Simulation summary

Ta2V3W in R-3m, -2% biaxial strain in the (11-20) plane
functional: DFT-r2SCAN
volume: 15.2 Å³/atom

AgPSe in Pnma, -0.8% biaxial strain in the (001) plane
functional: MACE-MPA-0 (machine-learned potential)
volume: 23.0 Å³/atom

Ru2BC3 in Fmm2
functional: DFT-HSE06
formation energy: 0.39 eV/atom

BaMg4GeSi2 in P4/mmm
functional: DFT (LDA)
volume: 21.9 Å³/atom

Bi1 Na1 Se8 W2 in C2/m
functional: DFT-HSE06
formation energy: -0.27 eV/atom

CaAt2 in P-3m1
functional: LDA (VWN)
hole mass (harmonic mean over directions): 0.586 m_e

Cu1 Ru1 W1 in I4mm
functional: SG4
lowest optical phonon at the zone centre (negative if imaginary): 159.8 cm⁻¹

CrFCl2 in Immm, +2% biaxial strain in the (001) plane
functional: HSE06+BSE
binding energy of the lowest direct exciton: 2.669 eV

Al1 In6 Sb7 in R3m, +1.5% [1-100] uniaxial strain
functional: BEEF-vdW
energy relative to the unstrained cell: 1.257 meV/atom
uniaxial stress, positive in tension: 0.750 GPa

Ag1 Al1 Sc4 Se8 in P-42m, uniaxially strained by +2.4% along [100], zero transverse strain
functional: DD-r²SCANH
remark: doubtful: the step to a band edge, which was taken from another method's bands, may not hold here
computed band gap: 2.96 eV

Ge6 Mo1 Ti2 in C222, (001) plane strained biaxially by +1%, remaining dimensions unchanged
functional: DFT-HSE06
density of states within about 0.2 eV of the Fermi level: 0.242 states/eV per atom
energy relative to the unstrained cell: 3.246 meV/atom
mean in-plane stress, positive in tension: 3.313 GPa

Al1 O6 Ru1 Sr2 in Fm-3m
functional: rSCAN
remark: not the ground state; doubtful: it includes the strain energy of another functional's geometry
formation energy: -2.65 eV/atom